{"formula": "AlPSe3", "sg": "R3", "case": "sheet, 1 layer", "xc": "r2SCAN+D3(BJ)", "remark": "doubtful", "mean electron effective mass [m_e]": 0.24}